First-principles data

Co2Mn0.75V0.25Al in Fm-3m, configurationally random alloy
functional: r2SCAN
mean nearest neighbour distances (Co–Mn): 2.47 Å
mean nearest neighbour distances (Co–V): 2.43 Å